Computed values

crystal	system	functional	remark	photon energy at which the O K-edge absorption cross section first reaches 0.25 Mb [eV]	spectral centroid Ec of the oxygen K-edge absorption in the range 528 to 548 eV [eV]	O K-edge NEXAFS peak position (1st of 4) [eV]	energy of the 2nd of 4 peaks in the O K-edge XANES [eV]	O K-edge photoabsorption peak location (no. 3 of 4) [eV]	energy of the 4th of 4 peaks in the oxygen K-edge X-ray absorption spectrum [eV]
InGaZnO4 (amorphous, quench rate = 270 K/ps)	O atom (neighbours Ga at 1.85 Å (which has 4 O), Ga at 1.90 Å (4 O), Ga at 1.98 Å (5 O)), pristine, quenched model 6, 1 eV broadening, energies calibrated against the measured ZnO peak	r2SCAN with a full core hole	such values missed their lab check; a learned potential made the glass	532.71	538.67	534.6	536.5	539.3	545.9